[r2SCAN+rVV10] CaAuBi (F-43m), (100) surface, ending in half a plane of Au over CaBi: tensile surface stress averaged over directions = -0.3 N/m
[r2SCAN] barium titanium oxide (Ba₃Ti₂O₇) (Fmm2), (010) slab, BaO termination above TiO₂: tensile surface stress averaged over directions = 1.3 N/m
[r2SCAN] CsCl-type PdCa(100) surface (Pm3̄m), half a layer of Ca termination above Pd: tensile surface stress averaged over directions = -1.3 N/m
[r2SCAN] Ru2MnSn (Fm-3m), (110) surface, ending in Ru2MnSn over Ru2MnSn: tensile surface stress averaged over directions = 2.9 N/m
[r2SCAN] tantalum vanadium oxide (TaV₂O₆) (P4₂/mnm), (110) slab, 3 O termination above Ta₂V₄O₆: tensile surface stress averaged over directions = 1.2 N/m
[r2SCAN] MoSi2-type PdZr₂(103) surface (I4/mmm), PdZr2 termination above PdZr2: tensile surface stress averaged over directions = 2.1 N/m
[r2SCAN] scandium rhodium germanide (ScRhGe) (Pnma), (100) slab, Sc termination above Rh: tensile surface stress averaged over directions = 0.1 N/m
[r2SCAN] Heusler GaMnRu₂(110) surface (Fm3̄m), GaMnRu2 termination above GaMnRu2: tensile surface stress averaged over directions = 2.2 N/m
[r2SCAN] W-Ru compound WRu₃ (P6₃/mmc), (101̄0) slab, 2 Ru termination above WRu: tensile surface stress averaged over directions = 3.0 N/m
[r2SCAN] CaPtSn (Pnma), (100) surface, ending in Ca over Sn: tensile surface stress averaged over directions = 1.1 N/m
[r2SCAN] titanium nitride (Ti₅N₂) (C2/c), (100) slab, half a layer of Ti termination above Ti and N: tensile surface stress averaged over directions = 1.4 N/m
[r2SCAN] copper beryllium gallium selenide (CuBe₂GaSe₄) (I4̄2m), (001) slab, half a layer of Be termination above 2 Se: tensile surface stress averaged over directions = -0.6 N/m